Simulation summary

DFT (PBE) run on Co3Ag3Cu3In2Pd (P3m1) (remark: doubtful: it includes the strain energy of another functional's geometry) finished: excess enthalpy over a mechanical mixture of P3m1 CoAgCuIn and P3m1 CoAgCuPd = -27.48 meV per atom
DFT (LDA) run on ZrSnSe4 (P2/m, #10), 2D sheet, 2 layers finished: vacuum work function = 5.99 eV
PET-OMat-S (machine-learned potential) run on GeSiCSn (P3m1, #156), (11-20)-oriented surface, 5.6 Å film finished: surface energy per unit area = 0.88 J m⁻²
PW91 run on L12 Ni3Fe (Pm-3m, #221) finished: magnetic moment = 1.16 μB per atom; vs experiment: saturation moment per atom 1.2 μB (Cu3Au type, ordered, approximate)